* LiCoCrO$_{4}$ (space group C2/c): r2SCAN+U shifted to the HSE06 gap long-wavelength refractive index 2.50, electronic part of the relative permittivity (ε$_{el}$) 6.25, RI at 589 nm 3.20, long-wavelength birefringence 0.221, 589 nm birefringence 0.529, lowest photon energy with direct absorption coefficient α$_{dir}$ ≥ 1 μm⁻¹ 2.05 eV
* Ba$_{5}$Sn$_{2}$Sb$_{6}$ (space group Pbam): r2SCAN+rVV10 calculated E$_{gap}$ 0.09 eV